crystal & symmetry & system & functional & remark & result & lab value \\
\hline
cubic ZrV₂O₇ & Pa-3, No. 205 & substitutional Ti impurity at the Zr site, 1 out of 4 & MS0 & - & computed widest gap near the Fermi level 2.790 eV; computed gap between filled and empty levels 2.790 eV & undoped ZrV2O7 (Pa-3): optical gap = 2.05 eV (ceramic, 298 K, UV-vis absorption) \\
tetragonal FeGa₃ intermetallic & P4₂/mnm, No. 136 & substitutional Te impurity at the Ga site (3-fold site), 1 out of 24 & optPBE-vdW & - & net spin moment of the cell 0.976 μB; largest spin moment on one atom 0.388 μB & - \\
triclinic AgBSe₂ & P-1, No. 2 & - & PET-MAD-S 1.6+D3(BJ) (machine-learned potential) & - & bulk modulus 17 GPa & - \\
brownmillerite-type Ca₂Al₂O₅ & - & substitutional S impurity at the O site (site 3 of 3), 1 out of 20 & DD-PBE0 & - & computed widest gap near the Fermi level 6.636 eV; computed gap between filled and empty levels 6.636 eV & - \\
tetragonal CuGaAl intermetallic & P4/nmm, No. 129 & - & PBEsol+D3(BJ) & - & density of states within about 0.4 eV of the Fermi level 0.281 states/eV per atom & - \\
rhombohedral Ti₃Ni₄ intermetallic & R-3, No. 148 & substitutional La impurity at the Ti site, 1 out of 12 & hybrid DFT (HSE06) & - & substitution energy 1.20 eV & - \\
FeNi2 & P-62m & neutral H interstitial, 27-atom cell, Fe-rich & hybrid DFT (HSE06) & doubtful: it includes the strain energy of another functional's geometry & defect formation energy 0.11 eV & - \\
Rb2LiTiCl6 & P-3m1 & - & DFT-PBEsol & - & shear modulus (Hill average) 4.61 GPa; Young's modulus (Hill average) 12.55 GPa; elastic constant C11 30.41 GPa; elastic constant C12 10.99 GPa; elastic constant C13 4.01 GPa; elastic constant C33 37.49 GPa & - \\